Calculated properties

Task: estimate the DFT-HSE06 result for KBa2P5 (Cmc2_1).
Answer: calculated energy band gap 1.15 eV

Task: estimate the DFT-r2SCAN result for SrCa5Pd6 (Immm) (remark: metallic, and in good metals electrons carry most of the heat).
Answer: ratio of bulk modulus to shear modulus 2.80, speed of sound (longitudinal) 3.85 km s⁻¹, sound velocity v_T (shear mode) 1.89 km s⁻¹, mean sound velocity v_m 2.13 km s⁻¹, Debye temp. 225 K and κ_ph,min 0.54 W m-1 K-1

Q: What does DFT-r2SCAN give for LaMg9Zn3 (C2/m)?
A: The spectral width of the hyperbolic regime is 0.00 eV and the ⟨ε_2^inter⟩ (800–2500 nm) is 62.

Task: estimate the DFT-r2SCAN result for Sc3CoZn (Fmmm).
Answer: d_NN(Zn–Zn) 2.34 Å and shortest Sc–Co bond length 2.64 Å

Task: estimate the DFT-r2SCAN result for IrPd5Al6 (Immm).
Answer: reflectance at a wavelength of 450 nm 26 %, reflectance at a wavelength of 550 nm 49 %, reflectance at a wavelength of 633 nm 74 % and reflectance at a wavelength of 650 nm 78 %

Task: estimate the r2SCAN+rVV10 result for Cs3USe4 (P2/c).
Answer: magnetic moment per atom 0.00 μB per atom

Q: What does DFT-r2SCAN give for PaRh3H (Pm-3m)?
A: The spectral position of the reflectivity minimum is 620 nm and the R at the reflectance dip is 38 %.

Q: What does DFT-r2SCAN give for NiPdZn2 (P4/mmm)?
A: The volume per atom is 12.8 Å³/atom.